zinc-blende SiGe in F-43m, P on Ge's site next to interstitial O, an ordered alloy, charge +1, Cs symmetry by HSE06 at r²SCAN's lattice → length of the O–Si bond at the defect center in a supercell of 64 lattice sites with single-k-point sampling 1.595 Å, average P–Si bond length (4 bonds of the defect P, 64-site supercell, single k-point) 2.336 Å
amorphous SiO2 with 4.1 OH per nm², surface O atom (bonded to Si, and to Al of the adsorbate; 0.4 Å below the adsorbate-free surface's top heavy atom) beside the adsorbed product of the step O-H* + (O)2AlMe* → (O)3Al* + CH4 (earlier: AlMe3 monomer binds at O-H and loses Me as CH4, then the grafted group loses Me as CH4 to another O-H), coverage 0.69 per nm² by r²SCAN+rVV10 (remark: one small patch, and a learned potential made the glass; the surface is metastable, as it has a lower form; the product may have lower forms) → bond length d(O-Si) 1.60 Å, substrate–adsorbate bond distance d(O–Al) 1.68 Å